r2SCAN meta-GGA gives Ru at the Σ9 (114)[1-10] symmetric tilt grain boundary in fcc Ir (substituting for Ir, 0.8 solute atoms per nm²) (remark: a lower structure may exist; the solute's site lies off the boundary plane) a closest Ru-Ir approach of 2.68 angstrom, a Bader charge on the ruthenium solute of 0.39 e and a segregation-induced normal expansion of the grain boundary, relative to the undecorated boundary of 0.00 angstrom.